First-principles data

unbroken Si–Si bond near the interface of SiO2 with relaxed Si0.25Ge0.75(001), 0.7 Å into the Si0.25Ge0.75 from interface 2 / TASK (remark: one site in one model; shallow levels aren't counted) / stable charge across the gap of Si0.25Ge0.75: 0.00 e